An O atom (bonded to 1 In, 1 Ga and 1 Zn; 3.18 Å from the defect) at an O vacancy (charge 0; the missing O was bonded to 3 In and 1 Ga; nearest metals In at 1.5 Å, In at 2.1 Å, In at 2.4 Å, Ga at 2.8 Å and In at 3.7 Å) in InGaZnO4 (amorphous, quench rate = 270 K/ps) was studied in LAK on r²SCAN geometries (remark: such values missed their lab check; a learned potential made the glass), where its C_Q (e²qQ/h) of ¹⁷O equals 4.11 MHz.